tetragonal RuO$_2$ (P4$_2$/mnm), nitrogen trapped by the ruthenium vacancy by r2SCAN+rVV10 on rescaled r2SCAN geometries (remark: not checked against measurements; run without spin, though r2SCAN would give the crystal moments) => log10 of the vacancy concentration per host atom required to trap 50% of the N at 100 °C -37.1, log10 of the vacancy concentration per host atom required to trap 50% of the N at 400 °C -20.4, log10 of the vacancy concentration per host atom required to trap 50% of the N at 800 °C -12.7